Computed values

Al3BaCu2 (Cmcm) | r2SCAN | shear modulus 54.1 GPa | Young's modulus 131 GPa | Poisson ratio 0.21 | density 5.02 g/cm³ | hydrostatic bulk modulus 74.6 GPa | universal anisotropy index 0.16
Ga2TeY2 (R-3m) | r2SCAN | shear modulus 51.6 GPa | Young's modulus 124 GPa | Poisson ratio 0.21 | density 6.07 g/cm³ | hydrostatic bulk modulus 70.1 GPa | universal anisotropy index 0.59